First-principles data

monoclinic Co$_2$Ni$_8$Pt (No. 12) by DFT-r2SCAN → density of states within about 0.4 eV of the Fermi level 1.028 states/eV per atom, spin polarisation near the Fermi level -71.93 %, largest spin moment on one atom 2.015 μB
monoclinic CoFe$_3$ (No. 12), zinc incorporated on the iron sublattice (ZnFe) (site 2 of 3), 1 in 24 by DFT-HSE06 → density of states within about 0.4 eV of the Fermi level 0.302 states/eV per atom, spin polarisation near the Fermi level -33.59 %, net spin moment of the cell 77.51 μB, largest spin moment on one atom 3.048 μB
triclinic Mg$_5$Pt$_4$Zn$_4$ (No. 2) by AM05 → density of states within about 0.4 eV of the Fermi level 0.290 states/eV per atom
tetragonal Cr$_2$PdTe$_4$ (No. 141), titanium incorporated on the chromium sublattice (TiCr), 1 in 8 by DFT-PBEsol → density of states within about 0.4 eV of the Fermi level 0.518 states/eV per atom, spin polarisation near the Fermi level 18.21 %, net spin moment of the cell 18.48 μB, largest spin moment on one atom 2.900 μB
rhombohedral CuIrMg$_2$O$_6$ (No. 146), cadmium incorporated on the copper sublattice (CdCu), 1 in 4 by vdW-DF3-opt2 → density of states within about 0.4 eV of the Fermi level 0.582 states/eV per atom
tetragonal tetrapalladium sulfide (No. 114) by TM → density of states within about 0.4 eV of the Fermi level 0.601 states/eV per atom
orthorhombic IrSiTa (No. 62), hafnium incorporated on the tantalum sublattice (HfTa), 1 in 8 by DFT-PBEsol → density of states within about 0.4 eV of the Fermi level 0.351 states/eV per atom
TiAl2 (I4/mmm), Pb substituting for Al, 1 in 18 by WC → density of states within about 0.4 eV of the Fermi level 0.627 states/eV per atom
monoclinic AlAs$_4$GaIn$_4$Sb$_2$ (No. 12) by DFT-PBEsol → density of states within about 0.4 eV of the Fermi level 0.462 states/eV per atom, energy of mixing from In2AlAs2Sb and In2GaAs2Sb in the P-3m1 structure -0.067 meV/atom
2H-niobium diselenide by DFT (LDA) (remark: doubtful: the cells may differ in a second way, such as a distortion that only some of them made, so their differences needn't come from the stated change) → density of states within about 0.4 eV of the Fermi level 0.742 states/eV per atom
cubic Mo$_{15}$Nb (No. 221), neutral antisite niobium on the molybdenum sublattice (NbMo) (site 2 of 4), 32-atom cell by DFT-r2SCAN → density of states within about 0.4 eV of the Fermi level 0.528 states/eV per atom
orthorhombic MoS$_8$Ta$_2$W (No. 44), bromine incorporated on the sulfur sublattice (BrS) (site 4 of 4), 1 in 16 by r2SCAN+D3(BJ) → density of states within about 0.4 eV of the Fermi level 0.388 states/eV per atom
Zr2TiGe2 (P4/mbm) by DFT-HSE06 → density of states within about 0.4 eV of the Fermi level 0.641 states/eV per atom
monoclinic C$_4$O$_3$Ti$_8$ (No. 12), germanium incorporated on the carbon sublattice (GeC) (site 3 of 3), 1 in 8 by DFT-PBEsol → density of states within about 0.4 eV of the Fermi level 0.444 states/eV per atom
VCo3 (Pm-3m), Ge substituting for Co, 1 in 24 by DFT-PBEsol → density of states within about 0.4 eV of the Fermi level 0.927 states/eV per atom
Hf2Nb2WC5 (R3m), Ge substituting for C (next to 6 Hf), 1 in 20 by DFT-PBEsol → density of states within about 0.4 eV of the Fermi level 0.293 states/eV per atom